tetragonal RuLaGe (P4/nmm, No. 129) | MS0 (remark: doubtful: it includes the strain energy of another functional's geometry) | formation energy from the elements -0.8 eV atom⁻¹
tetragonal Co5V4Mg (P4/mmm, No. 123) | LAK (remark: doubtful: it includes the strain energy of another functional's geometry) | formation energy from the elements -0.1 eV atom⁻¹
orthorhombic Ni7PtCuRu3 (Pmmm, No. 47) | BEEF-vdW | formation energy from the elements 0.2 eV atom⁻¹
rhombohedral GaAu2RhSc4 (R-3m, No. 166) | r²SCAN | formation energy from the elements -0.9 eV atom⁻¹